Calculations on Fe_B at the B core of the 30° Shockley partial dislocation in BAs [F-43m] (Burgers vector 1/6⟨112⟩, line along ⟨110⟩, glide plane (111), core structure: glide set, with its core atoms paired along the line, one defect per 13.5 Å of line) with r²SCAN (remark: an electronic state is unsure) yield a Fe nearest-neighbour distance at the dislocation core (q = 0) of 2.28 angstrom, a Loewdin partial charge of the iron atom at the dislocation core, for overall defect charge 0 of 0.76 e, a Hirshfeld magnetic moment of Fe at the dislocation core in charge state 0 of 2.62 μB, a separation between the most favourable binding site and the centre of the dislocation core in charge state 0 of 2.9 angstrom and an excess Voronoi cell volume in the defect-free core at its preferred segregation site (charge state 0) of 6.6 %.